LaRuIrB₂ (I-4m2) by HSE12s → incompressibility 136 GPa